Relaxed structures from a DFT study of the aqueous oxidation of the Ge-Si bond of Ge(SiH3)3-SiH3 (a cluster model of SiGe) by H2O2 with HCl; 3 further explicit waters, its parts already together, one-step oxidation

They can include metastable forms and fragments. Learned potentials proposed many of the starting structures.

The reactants' complex (1 Cl, 1 Ge, 21 H, 5 O and 4 Si atoms, singlet), relaxed in B3LYP-D4 in a continuum of water:
32
pbc="F F F"
Si -1.461 -2.407 -0.006
Ge -2.197 -0.143 0.289
Si -4.589 -0.157 0.299
Si -1.486 1.203 -1.556
Si -1.471 0.73 2.391
O 1.22 1.869 0.48
O 1.952 2.562 -0.54
Cl 4.486 1.013 -1.396
O 1.556 -0.753 0.283
O 2.196 -0.992 -2.172
O 3.965 -0.782 1.116
H -0.745 -2.896 1.2
H -0.561 -2.522 -1.181
H -2.637 -3.29 -0.235
H -5.1 -0.996 1.415
H -5.132 1.218 0.462
H -5.105 -0.714 -0.98
H -0.127 0.825 -2.011
H -1.499 2.645 -1.199
H -2.426 0.997 -2.691
H -1.749 2.188 2.467
H -0.018 0.51 2.607
H -2.212 0.053 3.489
H 1.599 2.211 1.311
H 2.74 1.978 -0.725
H 4.42 -1.637 1.058
H 1.709 -0.904 -0.728
H 1.359 0.228 0.374
H 1.55 -0.571 -2.762
H 2.955 -0.36 -2.123
H 4.315 -0.244 0.364
H 2.494 -0.863 0.7

The products' complex (1 Cl, 1 Ge, 21 H, 5 O and 4 Si atoms, singlet), relaxed in B3LYP-D4 in a continuum of water:
32
pbc="F F F"
Si -3.246 0.996 -0.116
Ge -1.444 0.531 -1.626
Si -0.044 2.323 -2.379
Si -0.579 -1.703 -1.697
Si 0.109 2.271 1.573
O 2.334 0.044 -0.697
O 0.137 0.815 0.775
Cl -2.729 0.378 -3.546
O 1.206 -3.088 2.171
O 3.216 -2.224 0.542
O -0.8 -1.281 2.011
H -3.885 2.271 -0.529
H -4.231 -0.108 -0.242
H -2.801 1.1 1.294
H -0.922 3.447 -2.791
H 0.899 2.795 -1.338
H 0.72 1.841 -3.556
H 0.288 -2.031 -0.547
H -1.744 -2.624 -1.722
H 0.183 -1.849 -2.963
H -0.303 2.06 2.981
H -0.85 3.185 0.905
H 1.463 2.871 1.52
H 1.575 0.354 -0.149
H -0.211 0.005 1.27
H -0.08 -1.963 2.09
H 2.96 0.783 -0.701
H 0.937 -3.952 1.824
H 4.016 -2.006 1.043
H 2.947 -1.378 0.1
H 1.942 -2.789 1.577
H -1.065 -1.075 2.92
